Simulation summary

GGA-PBEsol gives NiP₂ (nickel diphosphide) (Pnnm) a shear modulus of elasticity of 92 GPa and a Young's modulus (Y) of 232 GPa.
r²SCAN gives CoTa₄Si (I422) a shear modulus of elasticity of 114 GPa and a Young's modulus (Y) of 292 GPa.
GGA-PBEsol predicts that AlY₂LiB₈ (Amm2) has a shear modulus of elasticity of 163 GPa and a Young's modulus (Y) of 372 GPa.
r²SCAN predicts that Ti5O4N3 (C2/m) has a shear modulus of elasticity of 126 GPa and a Young's modulus (Y) of 317 GPa.
r²SCAN predicts that AlZnON (Pmm2) has a shear modulus of elasticity of 80 GPa and a Young's modulus (Y) of 209 GPa.
GGA-PBEsol predicts that LuCu6Ta7O22 (C2) has a shear modulus of elasticity of 58 GPa and a Young's modulus (Y) of 156 GPa.
r²SCAN predicts that MnSi₃C₂N₂ (P-4m2) has a shear modulus of elasticity of 147 GPa and a Young's modulus (Y) of 357 GPa.
r²SCAN predicts that Y2O2Te (I4/mmm) has a shear modulus of elasticity of 42 GPa and a Young's modulus (Y) of 109 GPa.
r²SCAN gives Al₄Ru₄Co₄MnSc₃ (P-43m) a shear modulus of elasticity of 84 GPa and a Young's modulus (Y) of 212 GPa.
r²SCAN gives Pt₃Zr₅ (P6₃/mcm) a shear modulus of elasticity of 43 GPa and a Young's modulus (Y) of 118 GPa.
In the lab, PbMoO4 (I41/a) shows a shear modulus of 25.05 GPa (298 K, Hill average from single-crystal elastic constants, ultrasonic pulse) and a Young's modulus of 66 GPa. r²SCAN gives PbMoO₄ (lead molybdate) (I4₁/amd) a shear modulus of elasticity of 16 GPa and a Young's modulus (Y) of 46 GPa.
r2SCAN+rVV10 predicts that (H₃O)NO₃ (nitric acid monohydrate) (R3) has a shear modulus of elasticity of 10 GPa and a Young's modulus (Y) of 26 GPa.